1. 1T-tin diselenide: r²SCAN+rVV10 (remark: doubtful: it includes the strain energy of another functional's geometry) heat of formation -0.43 eV atom⁻¹ [experiment: formation enthalpy -125 kJ/mol, or -0.432 eV/atom (298 K)]
2. spinel cadmium chromium selenide: LDA (remark: doubtful: it includes the strain energy of another functional's geometry) heat of formation -0.49 eV atom⁻¹
3. HfZr2CN2 [I4mm]: LDA (remark: doubtful: it includes the strain energy of another functional's geometry) heat of formation -1.96 eV atom⁻¹
4. SnTiS2Se2 [Pm]: BLYP (remark: doubtful: it includes the strain energy of another functional's geometry) heat of formation -0.66 eV atom⁻¹